First-principles data

Within optB88-vdW//r²SCAN+rVV10, the reaction N-H* + SiH3Me → N-SiH2Me* + H2 (SiH3Me = methylsilane) on amorphous Si3N4 film surface with NH2 and NH site densities of 4.3 and 4.3 nm⁻², respectively (surface cell area 1.16 nm²) (remark: not checked against measurements; its edge-sharing tetrahedra may be unusually reactive; one patch of a glass that a learned potential made; the slab has a lower form) is found to have a reaction energy (from the separated reactants to the adsorbed products) of -0.94 eV, a reaction energy (from the separated reactants to the separated products) of -0.82 eV and a desorption energy of the gaseous product of 0.11 eV.
loss of one N atom from adsorbed CH2N to the surface, forming CH2* and N*, on Si-terminated Mo3Si(110) was studied in RPBE//rev-vdW-DF2 (remark: not checked against measurements), where its reaction energy (each species adsorbed separately) equals 0.36 eV.
Within RPBE//r²SCAN+rVV10, the reaction Mo(MeCp)(CO)2(NO) → Mo(MeCp)(CO)2* + NO* (Mo(MeCp)(CO)2(NO) = dicarbonyl(methylcyclopentadienyl)(nitrosyl)molybdenum) on clean (0001) surface of ruthenium (surface cell area 1.01 nm²) (remark: not checked against measurements) is found to have a reaction energy (from the separated reactants to the adsorbed products) of -1.16 eV.
The reaction acetone → C3H6O* (in which the surface's O-Si bond parts) on a-SiO2 slab with 4.1 surface OH per nm² (surface cell area 1.45 nm²) was studied in r²SCAN+rVV10 (remark: not checked against measurements; one patch of a glass that a learned potential made; the slab has a lower form), where its reaction energy (from the separated reactants to the adsorbed products) equals -1.30 eV.
The reaction Hf(OtBu)4 → Hf(OtBu)3* + OtBu* (Hf(OtBu)4 = tetrakis(tert-butoxo)hafnium) on clean (111) surface of copper (surface cell area 1.48 nm²) was studied in rev-vdW-DF2//r²SCAN+rVV10 (remark: not checked against measurements), where its reaction energy (from the separated reactants to the adsorbed products, with the surface annealed) equals -1.26 eV.
The etch step *WOCl2 + *Cl → WOCl3(g) (the W is an adatom, and takes Cl from the terrace) on W(110) with 0.9 Cl per nm² on its terrace (1.13 nm² cell) was studied in r²SCAN+rVV10 (remark: not checked against measurements), where its reaction energy (to the adsorbed products, before desorption) equals 0.98 eV and its reaction energy (to the adsorbed product in its lowest form found) equals 0.77 eV.
the elementary step SiH2* + * → SiH* + H* on Mo(110) was studied in r²SCAN+rVV10//rev-vdW-DF2 (remark: not checked against measurements), where its reaction energy (each species adsorbed separately) equals -0.44 eV.
The reaction Si-N + NH3 → Si-NH2 + H-N of one molecule with one Si-N bond in a-SiN:H with 20 at.% H (Si44N62H26 model) (at one 1.79 Å bond picked for a low transition state and for a low product, with the attacked Si bonded to 1 H and 3 N, and the leaving N to 1 H and 2 Si at angles of 109° and 136° to the bond) was studied in PBE0-D3(BJ) on r²SCAN+rVV10 geometries (remark: the same calculation in r2SCAN+rVV10 missed its lab check on reaction energies; the glass is a bond-switching model; includes a lasting rearrangement of the glass), where its reaction energy (from the free gas and the empty glass, negative if favourable) equals -1.16 eV.
Within r²SCAN+rVV10//rev-vdW-DF2, Rh(CH2CHCH2)(CO)2* dissociation into Rh(CO)2* and CH2CHCH2* on Rh(211) (remark: this method puts whole depositions too far uphill; the slab's lower magnetic state isn't used) is found to have a reaction energy (each species adsorbed separately) of -0.42 eV.
the reaction cyclo[C(CHCH3)CHCHCHCH]* → CH3CHC(CH)CHCHCH* on Si-terminated CoSi2(111) was studied in RPBE//rev-vdW-DF2 (remark: not checked against measurements), where its reaction energy (each species adsorbed separately) equals 0.34 eV.
The reaction [C2H5O]* + Mo(PhEt)2 → [C2H5O]Mo(PhEt)* + PhEt (Mo(PhEt)2 = bis(ethylbenzene)molybdenum) at a full inhibitor layer of ethanol (bound by EtOH + OH* → C2H5O* + H2O; 5.4 per nm²), less one molecule per cell, on a-Al2O3 slab with 7.2 surface OH per nm² (surface cell area 1.11 nm²) was studied in r²SCAN+rVV10 (remark: not checked against measurements; one patch of a glass that a learned potential made; the separated products may be too high; the slab has a lower form), where its reaction energy (from the separated reactants to the separated products) equals 2.03 eV.
Within optB88-vdW//rev-vdW-DF2, the reaction SiN(CH3)2* → N(CH3)2* + Si* on Si-terminated tetragonal MoSi2(112) (remark: not checked against measurements) is found to have a reaction energy (each species adsorbed separately) of -0.43 eV.
Within RPBE//rev-vdW-DF2, the reaction Mo(NH2)I* → MoI* + NH2* on Mo/N-terminated β-Mo2N(001) (remark: this method puts whole depositions too far uphill; the program warned about an electronic state) is found to have a reaction energy (each species adsorbed separately) of 0.91 eV.
the reaction Ir(Me-amd)(CO)2* → Ir(CO)2* + Me-amd* on Ir(111) (Me-amd: N,N'-dimethylacetamidinate) was studied in RPBE//rev-vdW-DF2 (remark: this method puts whole depositions too far uphill), where its reaction energy (each species adsorbed separately) equals -0.07 eV.
Within rev-vdW-DF2, SiF4* -> SiF3* + F* on δ-Ni2Si(100) with Ni termination, in the b < a < c setting (remark: not checked against measurements) is found to have a reaction energy (each species adsorbed separately) of -0.18 eV.
Within optB88-vdW//rev-vdW-DF2, Ti(C2H5)Cl3* + H* → TiCl3* + C2H6* on Al-terminated Al3Ti(110) (remark: this method puts whole depositions too far uphill) is found to have a reaction energy (each species adsorbed separately) of -0.20 eV.